* ε-iron, +0.75% biaxial strain in the (11-20) plane: DFT-LDA (remark: without LO-TO splitting) maximum zone-center phonon frequency (no LO-TO splitting) 337 cm-1
* In2Al3As4Sb (R3m, no. 160), on the lattice of In2Al3P4Sb: r2SCAN meta-GGA (remark: without LO-TO splitting) maximum zone-center phonon frequency (no LO-TO splitting) 404 cm-1
* Y3Cu2Ag (P4/mmm): DFT (PBEsol) (remark: without LO-TO splitting) maximum zone-center phonon frequency (no LO-TO splitting) 162 cm-1
* PtS2Cl2 (C2/m, no. 12), +2.4% uniaxial strain along [010]: vdW-DF3-opt2 (remark: without LO-TO splitting) maximum zone-center phonon frequency (no LO-TO splitting) 431 cm-1
* ordered PtSe0.75S1.25 (P3m1, no. 156): HSE06+D3(BJ) (remark: doubtful: it relaxed to a cell whose proportions differ from the given one's by over 8%; without LO-TO splitting) maximum zone-center phonon frequency (no LO-TO splitting) 367 cm-1
* ScV5 (Cmmm, no. 65), on the lattice of ScMo5: DFT (PBEsol) (remark: without LO-TO splitting) maximum zone-center phonon frequency (no LO-TO splitting) 242 cm-1
* Sr3Ga4 (Immm, no. 71): HSE06 hybrid DFT (remark: without LO-TO splitting) maximum zone-center phonon frequency (no LO-TO splitting) 201 cm-1
* VCo2Zn (P4/mmm): DFT (PBEsol) (remark: without LO-TO splitting) maximum zone-center phonon frequency (no LO-TO splitting) 293 cm-1
* IrCu3 (Pm-3m, no. 221): DFT-LDA (remark: without LO-TO splitting) maximum zone-center phonon frequency (no LO-TO splitting) 260 cm-1
* Rb3K3OTe2 (Fmm2, no. 42): r2SCAN+D3(BJ)-ATM (remark: without LO-TO splitting) maximum zone-center phonon frequency (no LO-TO splitting) 330 cm-1
* CoZnSi (P2_1/m, no. 11): SevenNet-0 (machine-learned potential) (remark: without LO-TO splitting) maximum zone-center phonon frequency (no LO-TO splitting) 426 cm-1
* SrAg5 (P6/mmm, no. 191), -1.5% biaxial strain in the (11-20) plane: DFT (PBEsol) (remark: without LO-TO splitting) maximum zone-center phonon frequency (no LO-TO splitting) 202 cm-1